{"formula": "titanium disilicide", "sg": "Cmcm", "case": "P hopping between interstitial positions, at rest P takes a site of Si and pushes that atom out, in the fastest direction, along [001], under 1 bar of P2, as if the solution stayed dilute and no compound formed", "xc": "r2SCAN+rVV10 + harmonic transition-state theory on rescaled r2SCAN geometries and vibrations", "remark": "not checked against measurements; the lowest interstitial has a host atom off its site, which may take a high barrier to reach; in the undisturbed crystal it would dissolve less, bind to vacancies more strongly and perhaps move faster; one saddle of the network is mostly a move of host atoms, with an assumed prefactor; a lower path may have been missed; reaching this path from the most stable site may cost more", "log₁₀ of the permeability Φ (atoms m⁻¹ s⁻¹) at 100 °C": -40.3, "log₁₀ of the permeability Φ (atoms m⁻¹ s⁻¹) at 400 °C": -14.8, "log₁₀ of the permeability Φ (atoms m⁻¹ s⁻¹) at 800 °C": -2.8}
{"formula": "beta-Si3N4", "sg": "P63/m", "case": "P on Si's site next to interstitial O, net spin 0 μB at charge +1 and 1 μB at charge 0, in a metastable form at charge 0", "xc": "DD-r2SCAN", "remark": "the pair isn't bound at some charges; such values missed their lab check", "free-to-bound emission linewidth at 0 K (hole capture in charge state 0) [eV]": 0.83}
{"formula": "SiF3N(CH3)2 adsorbed on Ni/Si-terminated NiSi(010) (axes b < a < c)", "xc": "detailed balance with unit sticking on r2SCAN+rVV10//rev-vdW-DF2", "remark": "the same calculation in rev-vdW-DF2 missed its lab check on binding energies", "log10 of the thermal desorption rate constant k_des in s⁻¹ at 200 °C": 9.9, "log10 of the thermal desorption rate constant k_des in s⁻¹ at 300 °C": 11.2, "log10 of the thermal desorption rate constant k_des in s⁻¹ at 400 °C": 12.1}
{"formula": "gallium mononitride", "case": "Sr-for-Ga substitution (Sr_Ga), charge 0, spin 1/2, about Cs symmetry, nucleus: Ga with 4 N at 1.92 to 1.98 Å, 1.98 Å from the atom with the most spin", "xc": "DD-PBE0 on HSE06 geometries", "C_Q(⁶⁹Ga) [MHz]": 25.9, "Voronoi spin population of the atom [electrons]": -0.004}
{"formula": "an extra Be atom in amorphous W4N", "case": "relaxed from the largest voids, mean over sites", "xc": "DFT-r2SCAN", "remark": "this method missed its lab check; a learned potential made the glass; the glass settled further at some sites; single hops understate the barrier to diffusion", "energy barrier of the most facile single hop [eV]": 1.22, "solution energy at the easiest hop's saddle against bulk Be [eV]": 0.85}
{"formula": "clean ZnO(10-10) (wurtzite)", "case": "reaction AlMe3 → AlMe2* + Me* (dissociative adsorption), 1.34 nm² cell", "xc": "r2SCAN+rVV10", "Bader net atomic charge on the reacting Zn atom, transition state [e]": 1.00, "Bader net atomic charge on the reacting O atom, transition state [e]": -1.31, "Bader net atomic charge on the reacting Al atom, transition state [e]": 2.41, "Bader net atomic charge on the reacting C atom, transition state [e]": -0.34}
{"formula": "iridium monosilicide", "sg": "Pnma", "case": "interstitial Ge (Ge_i)", "xc": "optB86b-vdW on r2SCAN geometries", "remark": "not checked against measurements; a lower, disordered structure isn't counted; it pushes an atom of Si off its site", "heat of solution of Ge from bulk germanium [eV]": 2.34}
{"formula": "amorphous phase of In-Ga-Zn-O with 1:4:1 cation stoichiometry", "case": "Ga atom (bonded to 5 O at 1.84 to 2.11 Å), defect-free, quenched sample 6", "xc": "DFT-r2SCAN", "remark": "such values missed their lab check; a learned potential made the glass", "⁷¹Ga quadrupolar coupling constant C_Q [MHz]": 19.7, "quadrupolar asymmetry": 0.34}